Simulation summary

Calculations on V_Al in zinc blende AlP in #216 (charge -3) with DFT (PBEsol) (remark: a lower structure may have been missed; this charge state may not be the stable one) yield a d(vac–P) for the 4 P atoms closest to the vacancy of 2.17 Å.